First-principles data

a Si vacancy near the interface of SiO2 on relaxed Si0.25Ge0.75(001), 1.0 Å into the Si0.25Ge0.75 from interface 1, at a site bonded to 1 Ge + 1 O + 2 Si / HSE06 (remark: one site in one model; one charge is only metastable; the defect moves or rebonds away from this site; includes a wider rearrangement of the stack; its rebonding leaves an atom further out short of a bond; not converged with the cell's size; this method missed its lab check; includes rebonding) / vertical level above valence band of Si0.25Ge0.75 (charge -3 to -2) 0.78 eV / mass-weighted displacement ΔQ between the charge states (-2/-3) 25.7 amu^½ Å